Computed values

Within r2SCAN meta-GGA, a free-standing 0.84 nm thick (100) film of Cu3Al [Pmmn] (with the a axis shorter than b, 4 atomic layers, 300 K, current along [010]) (remark: not checked against measurements) is found to have a ballistic conductance per width of 9.53 G₀/nm, a ballistic conductance per cross-sectional area of 0.881 ×10¹⁵ S/m², a ratio to the bulk's ballistic conductance per area of 0.935 and a ratio to the bulk's conductivity (at the same constant relaxation time) of 0.880. Within r2SCAN meta-GGA, a freestanding (100) thin film (t = 0.75 nm) of Al1 Os1 [Pm-3m, No. 221] (5-atomic-layer slab, Al termination on both surfaces, 300 K, current ∥ [011]) (remark: not checked against measurements) is found to have a ballistic conductance per width (Fermi level shifted by -0.2 eV) of 6.64 G₀/nm, a ballistic conductance per width (Fermi level shifted by -0.1 eV) of 5.85 G₀/nm, a ballistic conductance per width (Fermi level shifted by +0.1 eV) of 4.78 G₀/nm and a ballistic conductance per width (Fermi level shifted by +0.2 eV) of 4.19 G₀/nm. A freestanding (111) thin film (t = 1.14 nm) of N1 Ta1 [Fm-3m, No. 225] (9-atomic-layer slab, Ta termination on both surfaces, 300 K, current ∥ [1-21]) was studied in RPBE on rescaled r2SCAN geometries (remark: not checked against measurements), where its ballistic conductance per width equals 13.9 G₀/nm, its ballistic conductance per cross-sectional area equals 0.936 ×10¹⁵ S/m², its ratio to the bulk's ballistic conductance per area equals 0.576 and its ratio to the bulk's conductivity (at the same constant relaxation time) equals 0.343. A freestanding (110) thin film (t = 0.42 nm) of Al3 Zr1 [I4/mmm, No. 139] (D0_23, 3-layer slab, both surfaces Al-terminated, T = 300 K, transport along [1-10]) was studied in PBEsol + non-self-consistent spin-orbit coupling on rescaled r2SCAN geometries (remark: not checked against measurements; partly reconstructed from the ideal cut; very sensitive to the Fermi level), where its ballistic conductance per width equals 2.57 G₀/nm, its ballistic conductance per cross-sectional area equals 0.471 ×10¹⁵ S/m², its ratio to the bulk's ballistic conductance per area equals 1.08 and its ratio to the bulk's conductivity (at the same constant relaxation time) equals 0.837.